1. K2NiF4-type Ba2ZrO4: r²SCAN ion-clamped dielectric constant 4.15, min. optical phonon freq. 82 cm⁻¹, maximum zone-center phonon frequency with LO-TO splitting 643 cm⁻¹, greatest of the three principal refractive indices 2.06, largest principal Born effective charge of Zr 5.83 e